DFT results

crystal	space group	theory	remark	result
anglesite (lead sulfate)	Pnma, #62	HSE06	-	clamped-ion dielectric permittivity ε(∞) 3.26; frequency of the lowest-lying optic mode at the zone centre -25 cm^-1; maximum phonon frequency ω_max at Γ (with NAC) 1251 cm^-1
rhombohedral LaCsS2	R-3m, #166	r²SCAN+rVV10	without LO-TO splitting	highest phonon wavenumber at q = 0 (without LO–TO splitting) 247 cm^-1
CaY5As4	P-3m1	r²SCAN	-	formation energy ΔE_cp relative to the most competing phases 49 meV atom⁻¹; D(E_F) 0.35 per eV per atom
Hg2P3Cl	C2/c	HSE06	-	net magnetic moment μ 0.0 μ_B/atom